DFT results

compound & space group & method & result \\
\hline
Mo$_{4}$O$_{11}$ & Pc, #7 & r2SCAN+U & mass density 4.03 g cm⁻³ \\
BiAuS$_{2}$ & P3$_{1}$21, #152 & r2SCAN+D4 & magnetic moment 0.00 Bohr magnetons per atom \\
CsCoI$_{3}$ & P6$_{3}$/mmc, #194 & DFT-PBE & mass density 4.75 g cm⁻³; signed distance to the hull of all other phases (positive above) 75 meV/atom; cohesive energy of the solid 2.57 eV/atom \\
Li3Sn & Fm-3m & DFT-PBE & mass density 3.26 g cm⁻³; signed distance to the hull of all other phases (positive above) 4 meV/atom; cohesive energy of the solid 2.39 eV/atom; density of states at the Fermi level 0.33 per eV per atom \\